DFT results

rutile germanium(IV) oxide, oxygen vacancy paired with hydrogen in an interstitial position, in the q = +1 charge state by DFT-r2SCAN (remark: such values missed their lab check; the H fills the vacancy) → average change in germanium 2p binding energy from its perfect-crystal value for 2 atoms 1.9 Å from the defect center (initial-state approximation) 0.58 eV, Ge 2p XPS binding energy shift from the pristine host (initial-state approximation, one atom 2.2 Å away from the defect center) 0.62 eV, O 1s XPS binding energy shift from the pristine host (initial-state approximation, one atom 2.4 Å away from the defect center) 0.57 eV, average change in oxygen 1s binding energy from its perfect-crystal value for 4 atoms 2.6 Å from the defect center (initial-state approximation) 0.44 eV, average change in oxygen 1s binding energy from its perfect-crystal value for 4 atoms 2.7 Å from the defect center (initial-state approximation) 0.56 eV, average change in oxygen 1s binding energy from its perfect-crystal value for 2 atoms 2.9 Å from the defect center (initial-state approximation) 0.36 eV
diamond-cubic Ge (space group Fd-3m), Sb on Ge's site next to interstitial O, at the measured lattice, charge +1 by DFT-r2SCAN (remark: such values missed their lab check; one k-point can split like atoms by about 0.3 eV) → Ge 2p XPS binding energy shift from the pristine host (initial-state approximation, one atom 4.4 Å away from the defect center) 0.25 eV, Ge 2p XPS binding energy shift from the pristine host (initial-state approximation, one atom 4.8 Å away from the defect center) 0.24 eV, Ge 2p XPS binding energy shift from the pristine host (initial-state approximation, one atom 5.0 Å away from the defect center) 0.10 eV, Ge 2p XPS binding energy shift from the pristine host (initial-state approximation, one atom 5.4 Å away from the defect center) 0.15 eV